Calculated properties

We ran LAK on r2SCAN geometries on an In atom (bonded to 6 O; 3.85 Å from the defect) at an O vacancy holding two H (charge 0; as two H on metals; the missing O was bonded to 3 In; nearest metals In at 2.1 Å, In at 2.1 Å, In at 2.1 Å, Ga at 3.2 Å and Zn at 3.7 Å) in a-In–Ga–Zn–O with cation ratio In:Ga:Zn = 1:2:1 (remark: such values missed their lab check, which had only other elements; a learned potential made the glass) and found that its indium-115 quadrupolar coupling C_Q is -398 MHz. We ran LAK on r2SCAN geometries on an In atom (bonded to 5 O; 3.45 Å from the defect) at an O vacancy (charge +2; the missing O was bonded to 1 In and 2 Ga; nearest metals Ga at 2.2 Å, In at 2.6 Å, Ga at 3.0 Å, Zn at 3.4 Å and In at 3.5 Å) in a-In–Ga–Zn–O with cation ratio In:Ga:Zn = 1:3:2 (remark: such values missed their lab check, which had only other elements; a learned potential made the glass; includes a lasting rearrangement of the glass) and found that its indium-115 quadrupolar coupling C_Q is 236 MHz. When an In atom (bonded to 5 O; to 6 O without the defect; 2.59 Å from the defect) at an O vacancy holding two H (charge +2; as one H on metal and a hydroxyl; the missing O was bonded to 4 In; nearest metals In at 2.1 Å, In at 2.2 Å, In at 2.7 Å, In at 3.1 Å and In at 3.5 Å) in amorphous In-Zn oxide (In:Zn = 2:1) is calculated with HSE06 on r2SCAN geometries (remark: such values missed their lab check, which had only other elements; a learned potential made the glass; the sign means little, as η is near 1), the indium-115 quadrupolar coupling C_Q is -168 MHz. We ran r²SCAN on an In atom (bonded to 6 O; 2.68 Å from the defect) at interstitial H (charge +1; as a hydroxyl; nearest metals Zn at 2.4 Å, Zn at 2.6 Å, In at 2.7 Å, Ga at 3.0 Å and In at 3.0 Å) in amorphous InGaZnO4 (cooled at 270 K/ps) (remark: such values missed their lab check, which had only other elements; a learned potential made the glass; includes a lasting rearrangement of the glass) and found that its indium-115 quadrupolar coupling C_Q is 190 MHz and its η$_{Q}$ is 0.51. When an In atom (bonded to 5 O; to 6 O without the defect; 2.19 Å from the defect) at an O vacancy (charge 0; the missing O was bonded to 3 In and 1 Zn; nearest metals Zn at 1.8 Å, In at 1.9 Å, In at 2.1 Å, In at 2.2 Å and In at 3.6 Å) in a-In–Ga–Zn–O with cation ratio In:Ga:Zn = 2:1:1 is calculated with r²SCAN (remark: such values missed their lab check, which had only other elements; a learned potential made the glass; includes a lasting rearrangement of the glass), the indium-115 quadrupolar coupling C_Q is 159 MHz and the η$_{Q}$ is 0.62. When an In atom (bonded to 6 O; 3.06 Å from the defect) at interstitial H (charge -1; as H on metal; nearest metals In at 1.7 Å, In at 2.1 Å, Zn at 2.9 Å, Ga at 3.0 Å and In at 3.1 Å) in amorphous In-Ga-Zn oxide (In:Ga:Zn = 4:2:3) is calculated with r²SCAN (remark: such values missed their lab check, which had only other elements; a learned potential made the glass; usually not the lowest form at this charge), the indium-115 quadrupolar coupling C_Q is 74 MHz and the η$_{Q}$ is 0.69. We ran LAK on r2SCAN geometries on an In atom (bonded to 5 O; 2.71 Å from the defect) at interstitial H (charge +1; as a hydroxyl; nearest metals Zn at 2.5 Å, In at 2.5 Å, In at 2.7 Å, In at 2.7 Å and In at 2.8 Å) in a-InZnO (In:Zn = 1:2) (remark: such values missed their lab check, which had only other elements; a learned potential made the glass) and found that its indium-115 quadrupolar coupling C_Q is 210 MHz. When an In atom (bonded to 5 O at 2.08 to 2.21 Å) in a-InZnO (In:Zn = 1:3) (melt-quench model no. 3, without defects) is calculated with LAK on r2SCAN geometries (remark: such values missed their lab check, which had only other elements; a learned potential made the glass; the sign means little, as η is near 1), the indium-115 quadrupolar coupling C_Q is 151 MHz. When an In atom (bonded to 5 O at 2.05 to 2.36 Å) in amorphous In-Zn oxide (In:Zn = 1:1) (defect-free, quenched sample 4) is calculated with r2SCAN with semicore states (remark: such values missed their lab check, which had only other elements; a learned potential made the glass), the indium-115 quadrupolar coupling C_Q is 292 MHz. When an In atom (bonded to 6 O; to 5 O without the defect; 3.55 Å from the defect) at interstitial H (charge -1; as a hydroxyl; nearest metals In at 2.6 Å, Zn at 2.6 Å, In at 2.7 Å, In at 2.8 Å and Zn at 2.9 Å) in a-In–Ga–Zn–O with cation ratio In:Ga:Zn = 10:1:1 is calculated with HSE06 on r2SCAN geometries (remark: such values missed their lab check, which had only other elements; a learned potential made the glass; it may ionize in a larger cell; metals trap two of the electrons, and in HSE06 such forms are almost never as stable as charge +1; the sign means little, as η is near 1), the indium-115 quadrupolar coupling C_Q is 252 MHz. When an In atom (bonded to 6 O; to 5 O without the defect; 3.94 Å from the defect) at interstitial H (charge -1; as H on metal; nearest metals Zn at 1.7 Å, Zn at 1.8 Å, In at 2.6 Å, In at 2.9 Å and Ga at 3.0 Å) in amorphous In-Ga-Zn oxide (In:Ga:Zn = 5:1:6) is calculated with r²SCAN (remark: such values missed their lab check, which had only other elements; a learned potential made the glass; usually not the lowest form at this charge), the indium-115 quadrupolar coupling C_Q is 339 MHz and the η$_{Q}$ is 0.72. When an In atom (bonded to 5 O; 2.65 Å from the defect) at interstitial H (charge +1; as a hydroxyl; nearest metals Zn at 2.3 Å, Zn at 2.4 Å, Zn at 2.5 Å, Zn at 2.6 Å and In at 2.7 Å) in a-In–Ga–Zn–O with cation ratio In:Ga:Zn = 1:1:4 is calculated with r²SCAN (remark: such values missed their lab check, which had only other elements; a learned potential made the glass), the indium-115 quadrupolar coupling C_Q is 303 MHz and the η$_{Q}$ is 0.85. We ran HSE06 on r2SCAN geometries on an In atom (neighbours O at 2.17, 2.19, 2.22, 2.24, 2.24 and 2.25 Å; nearest metal Ga at 2.93 Å; 2.3 Å from the defect) at interstitial H (charge +1; as a hydroxyl; nearest metals In at 2.3 Å, Ga at 2.6 Å, In at 2.6 Å, In at 2.7 Å and Ga at 2.9 Å) in a-In–Ga–Zn–O with cation ratio In:Ga:Zn = 2:2:1 (remark: such values missed their lab check, which had only other elements; a learned potential made the glass) and found that its indium-115 quadrupolar coupling C_Q is -119 MHz and its η$_{Q}$ is 0.20. We ran LAK on r2SCAN geometries on an In atom (bonded to 5 O; 3.20 Å from the defect) at an O vacancy holding two H (charge +2; as one H on metal and a hydroxyl; the missing O was bonded to 1 In, 1 Ga and 2 Zn; nearest metals Zn at 1.8 Å, Zn at 2.0 Å, Ga at 2.2 Å, In at 2.9 Å and Zn at 3.3 Å) in a-In–Ga–Zn–O with cation ratio In:Ga:Zn = 2:1:2 (remark: such values missed their lab check, which had only other elements; a learned potential made the glass) and found that its indium-115 quadrupolar coupling C_Q is 172 MHz. We ran LAK on r2SCAN geometries on an In atom (bonded to 5 O and 1 H; to 6 O without the defect; 1.97 Å from the defect) at an O vacancy holding one H (charge +1; as H on metal; the missing O was bonded to 1 In and 2 Ga; nearest metals Ga at 1.8 Å, In at 2.0 Å, Ga at 2.7 Å, Ga at 3.0 Å and In at 3.2 Å) in a-InGaO (In:Ga = 1:1) (remark: such values missed their lab check, which had only other elements; a learned potential made the glass) and found that its indium-115 quadrupolar coupling C_Q is 179 MHz. When an In atom (bonded to 6 O at 2.07 to 2.40 Å) in amorphous In2O3 (defect-free, quenched sample 2) is calculated with r²SCAN (remark: such values missed their lab check, which had only other elements; a learned potential made the glass; the sign means little, as η is near 1), the indium-115 quadrupolar coupling C_Q is 161 MHz and the η$_{Q}$ is 0.99. When an In atom (bonded to 6 O at 2.08 to 2.35 Å) in amorphous In-Ga oxide (In:Ga = 1:5) (defect-free, quenched sample 1) is calculated with LAK on r2SCAN geometries (remark: such values missed their lab check, which had only other elements; a learned potential made the glass), the indium-115 quadrupolar coupling C_Q is 160 MHz. When an In atom (bonded to 6 O at 2.09 to 2.48 Å) in amorphous In-Ga-Zn oxide (In:Ga:Zn = 4:1:1) (defect-free, quenched sample 3) is calculated with LAK on r2SCAN geometries (remark: such values missed their lab check, which had only other elements; a learned potential made the glass), the indium-115 quadrupolar coupling C_Q is 278 MHz. When an In atom (bonded to 6 O; 3.93 Å from the defect) at an O vacancy (charge +2; the missing O was bonded to 2 In and 2 Ga; nearest metals Ga at 2.2 Å, In at 2.6 Å, In at 2.7 Å, Ga at 2.7 Å and Ga at 3.4 Å) in a-InGaO (In:Ga = 2:1) is calculated with HSE06 on r2SCAN geometries (remark: such values missed their lab check, which had only other elements; a learned potential made the glass), the indium-115 quadrupolar coupling C_Q is 203 MHz. We ran r²SCAN on an In atom (bonded to 5 O; 3.95 Å from the defect) at an O vacancy holding one H (charge +1; as H on metal; the missing O was bonded to 3 In; nearest metals In at 2.0 Å, In at 2.1 Å, In at 2.2 Å, In at 3.7 Å and In at 3.7 Å) in amorphous In-Ga oxide (In:Ga = 3:1) (remark: such values missed their lab check, which had only other elements; a learned potential made the glass) and found that its indium-115 quadrupolar coupling C_Q is 178 MHz and its η$_{Q}$ is 0.81. When an In atom (neighbours O at 2.18, 2.19, 2.21, 2.23 and 2.34 Å; H at 1.86 Å; nearest metal Zn at 3.02 Å; 1.86 Å from the defect) at interstitial H (charge -1; as H on metal; nearest metals In at 1.9 Å, In at 2.1 Å, In at 2.9 Å, In at 3.2 Å and In at 3.7 Å) in a-In–Ga–Zn–O with cation ratio In:Ga:Zn = 3:1:1 is calculated with HSE06 on r2SCAN geometries (remark: such values missed their lab check, which had only other elements; a learned potential made the glass; usually not the lowest form at this charge; includes a lasting rearrangement of the glass; the sign means little, as η is near 1), the indium-115 quadrupolar coupling C_Q is -193 MHz and the η$_{Q}$ is 0.94.